DFT (LDA) gives MgAl2Se4 [R-3m] (remark: doubtful: it includes the strain energy of another functional's geometry) an energy relative to the P-42m structure of -1.77 meV/atom.